DFT results

Pb3Hf2TiO9 in Pm, No. 6 by GGA-PBEsol → hole mass (harmonic mean over directions) 0.540 m_e
HfZrC2O8 in I-4m2, No. 119 by GGA-PBEsol (remark: doubtful: the k-points may have missed a band edge, or a crossing of bands) → hole mass (harmonic mean over directions) 2.143 m_e
alpha-TiNBr, +1.5% biaxial strain in the (001) plane by r2SCAN+rVV10 (remark: doubtful) → hole mass (harmonic mean over directions) 0.332 m_e
SiSe2 in Ibam, No. 72 by PBE+D3 → hole mass (harmonic mean over directions) 1.413 m_e